## LaAuSb₂ (P4/nmm)
revPBE+D3 results
isotropic shear modulus: 36.3 GPa
isotropic Young's modulus: 94.1 GPa
isotropic Poisson's ratio: 0.296
elastic constant C11: 126 GPa
elastic constant C12: 57.7 GPa
elastic constant C13: 59.7 GPa

## SrY(BO3)2 (R-3)
r2SCAN results
mean field temperature: 141 K
Curie Weiss temperature: 141 K
magnon bandwidth: 639 meV
spin wave stiffness: 411 meV Å²
exchange stiffness: 1.2 pJ/m

## Ag2RhV2Se6 (P-1)
HSE06 results
computed band gap: 0.8 eV

## Mn4Co8GeSi3 (R-3m)
r2SCAN + spin-orbit coupling results
magnetic anisotropy constant: 0.0075 MJ/m³
magnetic anisotropy energy: 0.0007 meV per magnetic atom

## La₆Ru₂RhAu (R3)
r2SCAN results
field gradient Vzz (Au): -16.9 ×10²¹ V/m²
field gradient's asymmetry (Au): 0.00
quadrupole coupling size (Au): 224 MHz
highest NQR line (Au): 112 MHz

## Au₂Se (P4/nmm)
r2SCAN+rVV10 results
field gradient Vzz (Au): -27.1 ×10²¹ V/m²
field gradient's asymmetry (Au): 0.84
quadrupole coupling size (Au): 359 MHz
highest NQR line (Au): 199 MHz

## Y₃Mg₃Pt₂Au (P6̄2m), 197Au Mössbauer spectroscopy
r2SCAN results
quadrupole splitting (Au): 0.88 mm/s
field gradient Vzz (Au): 8.29 ×10²¹ V/m²
field gradient's asymmetry (Au): 0.00

## UIrGe (Pnma), 193Ir Mössbauer spectroscopy
r2SCAN results
quadrupole splitting (Ir): 3.38 mm/s
field gradient Vzz (Ir): 21.5 ×10²¹ V/m²
field gradient's asymmetry (Ir): 0.35

## MgMnP₂O₇ (C2), temperature: 300 K
r2SCAN+U results
lattice thermal conductivity: 1.7 W/(m K)
isotopically pure lattice thermal conductivity: 1.7 W/(m K)
lattice thermal conductivity in 100 nm grains: 1.7 W/(m K)
lattice thermal diffusivity: 0.70 mm²/s

## Rb₂Cu₂TiS₄ (P4₂/mcm), at the r2SCAN geometry
G₀W₀@PBE results
computed least direct gap: 3.31 eV

## Cu₂CoF₆ (Cc), temperature: 300 K
r2SCAN+U results
frequency below which heat is carried (50%): 48 cm-1
frequency below which heat is carried (90%): 287 cm-1

## Mn₂FeGaO₆ (P1)
r2SCAN+U results
rms displacement at 298 K (Ga, a): 0.063 Å
rms displacement at 298 K (Ga, b): 0.064 Å
rms displacement at 298 K (Ga, c): 0.066 Å
rms displacement at 298 K (O, a): 0.069 Å
rms displacement at 298 K (O, b): 0.073 Å
rms displacement at 298 K (O, c): 0.073 Å

## BaPbO₃ (Imma), n-type carriers
HSE06 + spin-orbit coupling results
Seebeck coefficient at 900 K (doping 1e+18 per cm³): -111 μV/K

## Ca₂IrO₄ (Pbca)
r2SCAN results
sizes of spin moments (with spin-orbit coupling, Ir): 0.14 μB

## Rb₂PbO₃ (Pnma), Cl on the O site, 4c site at fractional coordinates (0.34, 0.25, 0.39), growth optimized for forming this defect
r2SCAN with HSE06 band edges results
remark: further charges may be stable
formation energy with Fermi level at valence band top (charge +1): -0.39 eV

## HfNb₂Au (P4mm), 197Au Mössbauer spectroscopy
r2SCAN results
quadrupole splitting (Au): -2.28 mm/s
field gradient Vzz (Au): -21.5 ×10²¹ V/m²
field gradient's asymmetry (Au): 0.00